1. hydroxylated m-HfO2(-111) slab with 2.3 singly coordinated and 2.3 bridge-bonded OH groups per nm² of surface, I atom (in HfI3; bonded to Hf, and to Hf of the surface; accepting 2 H bonds from O; one of 2 alike) of the adsorbed product of the step O-H* + HfI4 → O-HfI3* + HI, coverage 0.76 per nm²: PBEsol ΔSCF on r2SCAN+rVV10 geometries (remark: not checked against measurements; the product may have lower forms) core-level I 3d5/2 binding-energy shift (relative to I bonded to Hf in gaseous HfI4) -2.18 eV